{"formula": "one In atom on free-standing monolayer h-BN with a single N vacancy", "case": "at the transition state for passing through", "xc": "r2SCAN+rVV10", "height above the sheet's mid-plane [Å]": -0.26, "Bader charge of In [e]": 0.92, "Hirshfeld moment of In [μB]": 0.00, "net spin moment [μB]": 0, "shortest In-N distance [Å]": 2.04, "shortest In-B distance [Å]": 2.13}
{"formula": "one Ti atom on free-standing monolayer 1H-MoS2 with one S vacancy in the upper face, at 6% biaxial tension", "case": "where it lands from above", "xc": "r2SCAN+rVV10", "remark": "this method missed its lab check", "height above the sheet's mid-plane [Å]": 1.23}
{"formula": "In single atom + V_Se(top) in free-standing InSe monolayer", "case": "deposited from above, final relaxed position", "xc": "r2SCAN+rVV10", "remark": "this method missed its lab check", "height above the sheet's mid-plane [Å]": 4.29}
{"formula": "one cesium atom on free-standing monolayer 1H-MoS2 with oxygen in place of one sulfur of the upper face", "case": "at the saddle point for penetration through the sheet", "xc": "r2SCAN+rVV10", "height above the sheet's mid-plane [Å]": -0.17, "Bader charge of Cs [e]": 0.65, "Hirshfeld moment of Cs [μB]": 0.07, "net spin moment [μB]": 1, "shortest Cs-O distance [Å]": 2.36, "shortest Cs-Mo distance [Å]": 2.45}
{"formula": "one Mg atom on free-standing monolayer h-BN with a single N vacancy", "case": "at the transition state for passing through", "xc": "r2SCAN+rVV10", "height above the sheet's mid-plane [Å]": -0.16, "Bader charge of Mg [e]": 1.64, "Hirshfeld moment of Mg [μB]": 0.11, "net spin moment [μB]": 1, "shortest Mg-N distance [Å]": 1.88, "shortest Mg-B distance [Å]": 2.19}
{"formula": "one Cr atom on free-standing monolayer h-BN with a Stone-Wales defect", "case": "where it lands from below", "xc": "r2SCAN+rVV10", "remark": "this method missed its lab check; the atom heals the defect", "height above the sheet's mid-plane [Å]": -2.55}
{"formula": "W single atom + V_Se(top) in free-standing InSe monolayer", "case": "initial adsorption site, atom arriving from below", "xc": "r2SCAN+rVV10", "remark": "this method missed its lab check", "height above the sheet's mid-plane [Å]": -3.48}
{"formula": "Pd single atom on defective free-standing 1H-MoS2 monolayer with a four-atom vacancy (1 Mo + 3 neighbouring S) cut from the upper side", "case": "deposited from above, final relaxed position", "xc": "r2SCAN+rVV10", "remark": "this method missed its lab check", "height above the sheet's mid-plane [Å]": -0.34}
{"formula": "one bismuth atom on free-standing monolayer 1H-TaS2 with oxygen in place of one sulfur of the upper face", "case": "initial adsorption site, atom arriving from below", "xc": "rev-vdW-DF2", "remark": "the same calculation in r2SCAN+rVV10 missed its lab check", "height above the sheet's mid-plane [Å]": -3.16}
{"formula": "Mo single atom + V_S(top) in free-standing 1T-HfS2 monolayer", "case": "initial adsorption site, atom arriving from below", "xc": "r2SCAN+rVV10", "remark": "this method missed its lab check", "height above the sheet's mid-plane [Å]": -1.90}
{"formula": "one Co atom on free-standing monolayer 1T-TiS2 with one S vacancy in the upper face", "case": "at the transition state for passing through", "xc": "r2SCAN+rVV10", "height above the sheet's mid-plane [Å]": 0.63, "Bader charge of Co [e]": 0.52, "Hirshfeld moment of Co [μB]": 1.84, "net spin moment [μB]": 1, "shortest Co-S distance [Å]": 2.40, "shortest Co-Ti distance [Å]": 2.43}
{"formula": "single Ir atom on bicrystalline freestanding monolayer h-BN, 21.8° tilt boundary, 5-7 ring structure with B-B bonds", "case": "initial adsorption site, atom arriving from below", "xc": "r2SCAN+rVV10", "remark": "this method missed its lab check", "height above the sheet's mid-plane [Å]": -2.06}